First-principles data

Cd2Ru (I4/mcm) / PBEsol / resistivity times mean free path, ρλ (in the basal plane): 12.34 10⁻¹⁶ Ω m² / resistivity times mean free path, ρλ (along c): 6.304 10⁻¹⁶ Ω m²